crystal  space group  system  functional  remark  result
ordered W0.75Mo0.25  Fm-3m, cubic  (110)-oriented surface  RPBE  -  CO adsorption energy (RPBE) -1.657 eV
magnesium mercury beryllium telluride Mg8HgBe7Te16  I-4, tetragonal  -  HSEsol  -  calculated energy gap 2.7 eV
Zn3N2  Ia-3  -  r2SCAN  -  shear modulus of elasticity 66 GPa; Young's modulus (Y) 172 GPa
diopside (CaMgSi2O6)  C2/c  (110) surface  G0W0 from r²SCAN, with the vacuum from r²SCAN  about 0.9 eV more on a face of like energy  electron affinity χ of the lowest-energy surface from G_0W_0 1.13 eV; G0W0 ionization potential of the most stable surface 9.66 eV
sodium zinc tin phosphide Na2Zn3SnP4  Cm, monoclinic  -  r²SCAN+rVV10  -  ρ 3.99 g/cm3; formation energy ΔEcp relative to the most competing phases 21 meV atom⁻¹; E_coh per atom 2.90 eV/atom
Pr3P2Se  P-3m1, trigonal  (10-12)-oriented surface  r2SCAN  on (10−12), N next to Pr, H to P and Pr  dissociation barrier of adsorbed NH3 (r2SCAN) 1.27 eV; dissociative adsorption barrier of gas-phase NH3 (r2SCAN) 0.40 eV; adsorption energy ΔE_ads of NH3 dissociated into neighboring fragments, calculated with r2SCAN 0.27 eV; ETS for NH3 dissociation in r2SCAN 0.401 eV
titanium manganese arsenide TiMnAs  P-62m, hexagonal  -  r²SCAN+rVV10  -  shear modulus of elasticity 84 GPa; Young's modulus (Y) 205 GPa
layered Li2Ti3O7  -  -  r2SCAN  -  ρ 3.43 g/cm3; formation energy ΔEcp relative to the most competing phases 20 meV atom⁻¹; E_coh per atom 6.17 eV/atom
ordered Sc0.25Ga0.75N  Cm, monoclinic  (010)-oriented surface  r2SCAN  -  surface energy per unit area 1.6 J/m^2
CeAsO  I4/mmm, tetragonal  (101)-oriented surface  r2SCAN  on (101), N next to Ce, H to As  adsorption energy ΔE_ads of NH3 dissociated into neighboring fragments, calculated with r2SCAN 0.48 eV
Ba3SiO5  I4/mcm, tetragonal  (100)-oriented surface  r²SCAN+rVV10  -  ionisation energy 3.5 eV
Ga3AsTe2Se  Cm  neutral Se vacancy, Se-rich  r²SCAN+rVV10  -  E_form 1.8 eV
scandium zirconium nitride Sc4ZrN4  R-3m, rhombohedral  -  r2SCAN  -  ρ 4.62 g/cm3; formation energy ΔEcp relative to the most competing phases 47 meV atom⁻¹; E_coh per atom 6.45 eV/atom; density of states at the Fermi level 0.38 per eV per atom
CsZr2(AsO4)3  R-3c, rhombohedral  -  r2SCAN  -  ρ 4.09 g/cm3; formation energy ΔEcp relative to the most competing phases -42 meV atom⁻¹; E_coh per atom 5.33 eV/atom
scandium zirconium nitride Sc2Zr3N4  C2/m, monoclinic  (101)-oriented surface  r2SCAN  -  surface energy per unit area 1.6 J/m^2
hafnium gold antimonide Hf2AuSb3  P-4m2, tetragonal  -  r2SCAN  -  shear modulus of elasticity 44 GPa; Young's modulus (Y) 117 GPa